cubic Cs₃NaCl₄ (cesium sodium chloride) in Pm-3m, no. 221 was studied in LDA (remark: doubtful), where its hole mass (harmonic mean over directions) equals 1.239 m_e.
trigonal IrAgCu₂ intermetallic in P3m1, no. 156 was studied in PBE, where its density of states within about 0.2 eV of the Fermi level equals 0.687 states/eV per atom and its mean Fermi velocity equals 4.757 10⁵ m/s.